| Formula | Space group | Case | Functional | Remark | Result |
|---|---|---|---|---|---|
| rock-salt GaTe | - | Pt replacing Ga (Pt_Ga), 1 in every 27 substituted | LDA | doubtful | average DOS within approximately ±0.4 eV of the Fermi level 0.395 states/eV per atom |
| MoIrCo3Ni3 | No. 115 | - | rVV10 | - | average DOS within approximately ±0.4 eV of the Fermi level 1.371 states/eV per atom; spin polarization near the Fermi level -15.11 %; max. atomic spin moment m_s 1.014 μB |
| MgVGe | No. 129 | neutral vanadium monovacancy (v_V), 24-atom supercell | LDA | - | average DOS within approximately ±0.4 eV of the Fermi level 0.655 states/eV per atom |
| YVO3 | No. 62 | Pb replacing Y (Pb_Y), 1 in every 8 substituted | r2SCAN | - | average DOS within approximately ±0.4 eV of the Fermi level 0.280 states/eV per atom; spin polarization near the Fermi level 100 %; total spin moment per cell 15 μB; max. atomic spin moment m_s 1.582 μB |
| Y8SiAs4S3 | No. 166 | Bi replacing As (Bi_As) (site 1 of 2), 1 in every 8 substituted | HISS | - | average DOS within approximately ±0.4 eV of the Fermi level 0.195 states/eV per atom |
| Mg4IrCu | No. 97 | Cd replacing Mg (Cd_Mg), 1 in every 32 substituted | BLYP | - | average DOS within approximately ±0.4 eV of the Fermi level 0.272 states/eV per atom |
| La2O | No. 123 | neutral La monovacancy (V_La) (14-fold site), 24-atom supercell | HSE06 | - | average DOS within approximately ±0.4 eV of the Fermi level 0.747 states/eV per atom |
| HfAgZn14 | No. 38 | neutral Zn monovacancy (V_Zn) (next to 12 Zn), 32-atom supercell | r2SCAN | - | average DOS within approximately ±0.4 eV of the Fermi level 0.305 states/eV per atom |
| Au8Ag3In2 | No. 65 | Ge replacing In (Ge_In), 1 in every 4 substituted | PBEsol | - | average DOS within approximately ±0.4 eV of the Fermi level 0.298 states/eV per atom |
| Sc3MnAl3Si2 | No. 157 | Sn replacing Si (Sn_Si), 1 in every 6 substituted | HSE06 | not the ground state | average DOS within approximately ±0.4 eV of the Fermi level 0.404 states/eV per atom; spin polarization near the Fermi level -15.04 %; total spin moment per cell 9.079 μB; max. atomic spin moment m_s 3.620 μB |
| Mo3VS6Se2 | No. 8 | - | GFN1-xTB (tight binding) | doubtful: it relaxed to a cell whose proportions differ from the given one's by over 8% | average DOS within approximately ±0.4 eV of the Fermi level 0.621 states/eV per atom |
| Ni2H | No. 164 | neutral H monovacancy (V_H), 27-atom supercell | OFR2 | - | average DOS within approximately ±0.4 eV of the Fermi level 1.345 states/eV per atom; spin polarization near the Fermi level -32.38 %; total spin moment per cell 4.454 μB; max. atomic spin moment m_s 0.351 μB |